Computed values

Q: What does DFT-r2SCAN give for Nb6Cr2Sn (space group Imm2)?
A: The atomic volume is 16.9 Å³/atom.

Q: What does MACE-MPA-0 (machine-learned potential) give for CdSn3Se4 (space group R-3m) (R3m order with 25% unlike pairs)?
A: The atomic volume is 26.7 Å³/atom.

Task: estimate the DFT-PBEsol result for Co2RhAl4 (space group R-3m).
Answer: atomic volume 13.2 Å³/atom

Task: estimate the PET-OMAD-S (machine-learned potential) result for ScTaBi (space group I4/mmm).
Answer: atomic volume 21.6 Å³/atom

Task: estimate the PET-OMAD-S (machine-learned potential) result for SrAg2GeS2Se2 (space group P21212).
Answer: atomic volume 23.3 Å³/atom

Task: estimate the MACE-MPA-0 (machine-learned potential) result for FeCoPtPd (space group Pmmm).
Answer: atomic volume 13.8 Å³/atom

Q: What does PET-MAD-S 1.6 (machine-learned potential) give for Nb5Ag3 (space group Cmm2)?
A: The atomic volume is 17.8 Å³/atom.

Q: What does DFT (LDA) give for TiCo5 (space group F-43m)?
A: The atomic volume is 11.0 Å³/atom.

Q: What does DFT-HSE06 give for Nb2Al (space group I4/mmm)?
A: The atomic volume is 17.3 Å³/atom.

Task: estimate the DFT-PBEsol result for anti-La2O3-type Mg3N2 (under biaxial strain of +3% in the (11-20) plane).
Answer: atomic volume 12.0 Å³/atom

Q: What does DFT (LDA) give for HgSn2Se3 (space group I4/mmm)?
A: The atomic volume is 24.3 Å³/atom.

Q: What does DFT (LDA) give for Ag3Cu2NiSn2 (space group R3m) (4 GPa)?
A: The atomic volume is 15.0 Å³/atom.